Calculated properties

According to DFT-HSE06, trigonal Mo3SeBr7 (space group P3m1, no. 156) has a computed E_g (monolayer) of 2.32 eV.

According to r²SCAN with HSE06 band edges, an antimony dopant on a germanium site (Sb_{Ge}) in monoclinic Cu2GeSe3 (space group Cc, no. 9) (in the growth that favours it most) (remark: further charges may be stable) has an E_form (E_F at midgap) of 1.37 eV.

At the DFT-r2SCAN level, the (111) fluorite ZrO2 surface (O-terminated, with Zr beneath) shows a displacement of surface oxygen atoms away from the middle of the slab of 0.01 Å.

At the DFT-r2SCAN level, the (131) orthorhombic CeNiGe2 surface (space group Cmcm, no. 63) (Ni-terminated, with Ge beneath) shows a direction-averaged surface stress (tensile positive) of 0.8 N/m.

At the r²SCAN with HSE06 band edges level, lanthanum on the sodium site (La_{Na}) in orthorhombic NaLaGa4S8 (space group Fddd, no. 70) (in the growth that favours it most) (remark: further charges may be stable) shows a ΔE_f(q = +2) with the Fermi energy at the VBM of -3.53 eV.

At the DFT-r2SCAN level, a phosphorus dopant on a silicon site paired with a hafnium-site vacancy (P_{Si}–V_{Hf}) in zircon-type HfSiO4 (remark: the host may rearrange around P_Si–v_Hf(+2); P_Si–v_Hf can rearrange into a lower defect; the host may rearrange around v_Hf(+1)) shows a pair binding energy for (P_{Si}-V_{Hf})^2+ from P_{Si}^+ + V_{Hf}^+ (positive = bound) of 0.34 eV.

According to DFT-r2SCAN, the (110) cubic ordered GaAs0.875P0.125 surface (space group F-43m, no. 216) (Ga4As4-terminated, with Ga4As3P beneath, from the bulk band edges) has an IP of 5.15 eV.

According to DFT-r2SCAN, a carbon dopant on a nitrogen site paired with silicon on the nitrogen site (C_{N}–Si_{N}) in beta-Si3N4 (remark: the host may rearrange around C_N–Si_N(+4); C_N–Si_N(+4) may not be converged; the host may rearrange around C_N–Si_N(+2)) has a trap level E_t − E_v (2+/4+) of -0.56 eV.